DFT results

Cd$_2$SnGeAs$_4$ [I$\bar{4}$] by DFT (PBEsol) -> wavenumber of the lowest-lying optical phonon at the Brillouin zone centre (negative if imaginary) 40.51 cm^-1
Ca$_6$Ni$_3$Pd$_2$Rh [Immm] by DFT (r2SCAN) -> V/N 20.3 Å³ per atom
SnSi$_3$ [P$\bar{4}$m2] by hybrid DFT (HSE06) -> theoretical E$_{gap}$ 0.77 eV
BaMg$_2$Zn [R3m] by DFT (r2SCAN) -> electronic density of states near the Fermi level (within about 0.2 eV) 0.760 states/eV per atom, average electron speed at the Fermi level 4.000 10⁵ m/s, ħω_p (directional average) 3.768 eV, basal-plane Drude plasma energy ħω_p 4.247 eV, ω$_p$ ∥ c 2.555 eV, mean ρ$_0$ × λ over crystal directions 18.88 10⁻¹⁶ Ω m²
Au2Cu2SnSb [I4mm] by DFT (PBEsol) -> formation enthalpy -0.08 eV per atom
MgCd$_2$ZnS$_2$O$_2$ [Pm] by DFT (r2SCAN) -> formation enthalpy -1.38 eV per atom
Hg2V2O7 [C2/m] by DFT (r2SCAN) -> hole effective mass (harmonic mean over directions) 1.621 m₀
3R-NbSe$_2$, +1% biaxial strain in (0001), no Poisson relaxation by GFN1-xTB (tight binding) (remark: doubtful: it relaxed to a cell whose proportions differ from the given one's by over 8%) -> wavenumber of the lowest-lying optical phonon at the Brillouin zone centre (negative if imaginary) 88.15 cm^-1
Ba$_3$FeBi$_2$O$_9$ [P$\bar{3}$m1] by DFT (PBEsol) -> formation enthalpy -1.92 eV per atom
CsN$_2$ [I4/mmm], lattice parameters set to CsO$_2$ values by WC -> theoretical E$_{gap}$ 0.00 eV
K$_3$In$_2$Br$_5$ [I4/mmm], [110]–[001] shear strain: +2.25% by DFT (PBEsol) -> theoretical E$_{gap}$ 1.55 eV
TiSi4C5 [I-4] by PET-MAD-S 1.6 (machine-learned potential) (remark: without LO-TO splitting) -> highest-frequency Γ mode without LO–TO splitting 840 cm^-1